First-principles data

r2SCAN predicts that Ga3AgY4 [P4/mmm] (remark: metallic, and in good metals electrons carry most of the heat) has a κel at room temperature from the Wiedemann–Franz relation of 16 W/m-K, a Pugh's ratio B/G of 1.89, a longitudinal sound velocity of 4.49 km/s, a transverse acoustic velocity of 2.50 km/s, an average elastic wave velocity vm of 2.78 km/s, a T_Debye of 291 K and an amorphous limit of the lattice thermal conductivity of 0.65 W/m-K.
HSE06 predicts that In2K2GeO6 [C2/m] has a calculated VBM–CBM gap of 3.94 eV.